DFT results

| Crystal | Space group | System | Theory | Remark | Energy of formation [eV] |
|---|---|---|---|---|---|
| willemite-II Si3N4 | I-43d | neutral Si vacancy, 28-atom cell, N-rich | rSCAN | doubtful: it includes the strain energy of another functional's geometry | 7.90 |